First-principles data

DFT (PBEsol) predicts that rhombohedral intermetallic LaY4 (R-3m) has an elastic stiffness constant C33 of 81.20 GPa, an elastic stiffness constant C44 of 22.15 GPa, a Poisson's ratio (Hill) of 0.244, a polycrystalline longitudinal elastic wave velocity vl of 3.703 km s⁻¹, a transverse sound velocity vt of the polycrystalline aggregate of 2.153 km s⁻¹ and a ΘD (elastic) of 225.3 K.
DFT (PBEsol) predicts that hexagonal intermetallic MgZr8 (P6/mmm) has an elastic stiffness constant C33 of 195.9 GPa, an elastic stiffness constant C44 of 36.52 GPa, a Poisson's ratio (Hill) of 0.274, a polycrystalline longitudinal elastic wave velocity vl of 5.002 km s⁻¹, a transverse sound velocity vt of the polycrystalline aggregate of 2.792 km s⁻¹ and a ΘD (elastic) of 330.8 K.
DFT (r2SCAN) predicts that hexagonal BaCaAsH (P63mc) has an elastic stiffness constant C33 of 31.31 GPa, an elastic stiffness constant C44 of 23.57 GPa, a Poisson's ratio (Hill) of 0.285, a polycrystalline longitudinal elastic wave velocity vl of 3.826 km s⁻¹, a transverse sound velocity vt of the polycrystalline aggregate of 2.099 km s⁻¹ and a ΘD (elastic) of 228.3 K.
DFT (PBEsol) gives tetragonal intermetallic Ru3CoNiAl5 (P4mm) an elastic stiffness constant C33 of 338.0 GPa, an elastic stiffness constant C44 of 125.2 GPa, a Poisson's ratio (Hill) of 0.265, a polycrystalline longitudinal elastic wave velocity vl of 6.918 km s⁻¹, a transverse sound velocity vt of the polycrystalline aggregate of 3.915 km s⁻¹ and a ΘD (elastic) of 557.5 K.
DFT (PBEsol) gives Hf4Ni3 (P6/mmm) an elastic stiffness constant C33 of 258.6 GPa, an elastic stiffness constant C44 of 45.39 GPa, a Poisson's ratio (Hill) of 0.309, a polycrystalline longitudinal elastic wave velocity vl of 4.298 km s⁻¹, a transverse sound velocity vt of the polycrystalline aggregate of 2.261 km s⁻¹ and a ΘD (elastic) of 299.3 K.
DFT (PBEsol) predicts that tetragonal hafnium copper silicide HfCuSi2 (P4/nmm) has an elastic stiffness constant C33 of 207.0 GPa, an elastic stiffness constant C44 of 122.3 GPa, a Poisson's ratio (Hill) of 0.229, a polycrystalline longitudinal elastic wave velocity vl of 5.740 km s⁻¹, a transverse sound velocity vt of the polycrystalline aggregate of 3.404 km s⁻¹ and a ΘD (elastic) of 457.3 K.
DFT (r2SCAN) gives rhombohedral intermetallic Sc4CoPd2Zn (R-3m) an elastic stiffness constant C33 of 166.0 GPa, an elastic stiffness constant C44 of 45.55 GPa, a Poisson's ratio (Hill) of 0.326, a polycrystalline longitudinal elastic wave velocity vl of 5.210 km s⁻¹, a transverse sound velocity vt of the polycrystalline aggregate of 2.648 km s⁻¹ and a ΘD (elastic) of 341.5 K.
hybrid DFT (HSE06) gives trigonal Pb3H4Br2 (P-3m1) an elastic stiffness constant C33 of 6.39 GPa and an elastic stiffness constant C44 of 1.86 GPa.
hybrid DFT (HSE06) gives tetragonal Ca3AsBrCl2 (P4/mmm) an elastic stiffness constant C33 of 93.20 GPa, an elastic stiffness constant C44 of 20.53 GPa, a Poisson's ratio (Hill) of 0.225, a polycrystalline longitudinal elastic wave velocity vl of 5.024 km s⁻¹, a transverse sound velocity vt of the polycrystalline aggregate of 2.994 km s⁻¹ and a ΘD (elastic) of 323.8 K.
DFT (r2SCAN) predicts that tetragonal strontium tantalum oxide SrTa7O9 (P4/mmm) has an elastic stiffness constant C33 of 408.5 GPa, an elastic stiffness constant C44 of 106.4 GPa, a Poisson's ratio (Hill) of 0.249, a polycrystalline longitudinal elastic wave velocity vl of 6.063 km s⁻¹, a transverse sound velocity vt of the polycrystalline aggregate of 3.503 km s⁻¹ and a ΘD (elastic) of 497.2 K.
HISS predicts that tetragonal hafnium iron silicide HfFeSi (P4/nmm) has an elastic stiffness constant C33 of 262.1 GPa, an elastic stiffness constant C44 of 77.44 GPa, a Poisson's ratio (Hill) of 0.227, a polycrystalline longitudinal elastic wave velocity vl of 5.555 km s⁻¹, a transverse sound velocity vt of the polycrystalline aggregate of 3.302 km s⁻¹ and a ΘD (elastic) of 442.8 K.
HISS predicts that tetragonal ordered Hf0.5Ti0.5NiGe2 (P4mm) has an elastic stiffness constant C33 of 217.3 GPa, an elastic stiffness constant C44 of 91.76 GPa, a Poisson's ratio (Hill) of 0.273, a polycrystalline longitudinal elastic wave velocity vl of 5.213 km s⁻¹, a transverse sound velocity vt of the polycrystalline aggregate of 2.913 km s⁻¹ and a ΘD (elastic) of 392.2 K.